When tetragonal Rb2HCl (space group P4/mmm) is calculated with WC (remark: doubtful: it includes the strain energy of another functional's geometry), the mixing energy relative to RbCl and RbH in the Fm-3m structure is 27.34 meV per atom. We ran PBEsol on hexagonal GaAu2 (space group P63/mmc) and found that its DOS near E_F (about ±0.2 eV) is 0.300 states/eV per atom, its single-crystal elastic constant C11 is 99.88 GPa, its single-crystal elastic constant C12 is 108.5 GPa, its single-crystal elastic constant C13 is 116.0 GPa, its single-crystal elastic constant C33 is 197.0 GPa and its single-crystal elastic constant C44 is 69.08 GPa. When 3R-WS2 (+2.4% axial strain along [1-100] at fixed cross-section) is calculated with HSE06+D3(BJ), the calculated electronic band gap is 1.46 eV. As measured, unstrained WS2 (3R, R3m) has an optical gap of 2.07 eV. We ran PET-MAD-S 1.6 (machine-learned potential) on rhombohedral Lu2SbTe (space group R3m) and found that its softest optical mode frequency at q = 0 (negative if unstable) is 90.96 cm-1.